Ba3SrO4 (Amm2); hybrid DFT (HSE06); calculated electronic band gap: 3.02 eV
In2Ga2AsSb3 (P3m1); DFT (PBEsol); calculated electronic band gap: 0.00 eV